Simulation summary

At the PBEsol level, ScTi2Al4 [I4/mmm] shows a bulk modulus B_0 of 104 GPa.
According to PBEsol, AgIr2Cu [P4/mmm, no. 123] has a bulk modulus B_0 of 234 GPa.
According to PET-OMat-S+D3(BJ) (machine-learned potential), Sc2GeS4 [R-3m] has a bulk modulus B_0 of 34 GPa.
According to PET-OMAD-S (machine-learned potential), CdHgZn2Se4 [P3m1, no. 156] has a bulk modulus B_0 of 55 GPa.
At the PBEsol level, TaNiCuAl [F-43m, no. 216] shows a bulk modulus B_0 of 194 GPa.
According to PET-MAD-S 1.6 (machine-learned potential), ZrTi3Ge2 [I4mm] has a bulk modulus B_0 of 106 GPa.
According to PBEsol, Sc2HfVO [P4/mmm, no. 123] (remark: not the ground state) has a bulk modulus B_0 of 122 GPa.
At the PBEsol level, MgPdTe [F-43m, no. 216] shows a bulk modulus B_0 of 86 GPa.
According to PET-MAD-S 1.6 (machine-learned potential), SrLuAgSe3 [C2/m, no. 12] has a bulk modulus B_0 of 54 GPa.
According to PET-OMat-S (machine-learned potential), ReTiB2 [Amm2, no. 38] has a bulk modulus B_0 of 272 GPa.
At the PBEsol level, A15 Zr3Hg shows a bulk modulus B_0 of 117 GPa.
At the MACE-MPA-0 (machine-learned potential) level, La3YSe6 [P3m1, no. 156] shows a bulk modulus B_0 of 52 GPa.